| crystal | case | theory | remark | transition-state energy relative to that on the clean surface, both referenced to the gas phase [eV] |
|---|---|---|---|---|
| cleavage of adsorbed N<sub>2</sub>H<sub>4</sub> into 2 surface-bound NH<sub>2</sub> fragments on the (0001) surface of ruthenium already carrying 1.9 acetylacetonate groups per square nanometer | 1.59 nm² cell, acac: acetylacetonate | r2SCAN+rVV10//rev-vdW-DF2 | the same calculation in rev-vdW-DF2 missed its lab check on clean surfaces' barriers; the clean surface's cell may differ in width | -0.24 |
| MoCl<sub>5</sub>* → MoCl<sub>4</sub>* + Cl* on Mo(110) precovered with 8.0 Cl/nm² | 1.12 nm² cell | rev-vdW-DF2 | this method missed its lab check on clean surfaces' barriers; the barrier may be too high, as the path starts above the reactants' lowest state; the layer rearranges into a higher form than its reference, and a lower one may exist; the barrier may be too low, as DFT didn't follow the whole path; the clean surface's value is doubtful; it binds differently on the clean surface | 5.78 |